First-principles data

formula	case	functional	remark	result
an O vacancy with added Cl near the interface of amorphous HfO2 on amorphous SiO2	0.3 Å into the amorphous HfO2 from interface 1	TASK	one site in one model; the same calculation in HSE06 missed its lab check	(+1/-1) charge transition level above the VBM of amorphous HfO2 3.43 eV
O-deficient site (V_O) with 2 H added, close to the a-HfO2/a-Al2O3 interface	0.1 Å into the a-Al2O3 from interface 1	TASK	one site in one model; a metastable level in HSE06; the same calculation in HSE06 missed its lab check	(+1/0) charge transition level above the VBM of amorphous HfO2 1.57 eV